Simulation summary

CsTa(PO4)2 (C2/m), conduction electrons by HSE06 + spin-orbit coupling → Seebeck coefficient at 600 K (doping 1e+18 per cm³) -668 μV/K, Seebeck coefficient at 600 K (doping 1e+19 per cm³) -470 μV/K, Seebeck coefficient at 600 K (doping 1e+20 per cm³) -275 μV/K, Seebeck coefficient at 600 K (doping 1e+21 per cm³) -112 μV/K